According to a study of an altermagnet's splitting in HSE06 (with r²SCAN's k-mesh correction), TcF4 (space group I-42m) (remark: from a coarse k-mesh) has a HSE06 mean altermagnetic band splitting of 0.015 eV. At the a test of r²SCAN+U's magnetic order (no splitting calculated) level, Na6FeCl8 (space group #225) shows a HSE06 mean altermagnetic band splitting of 0.000 eV.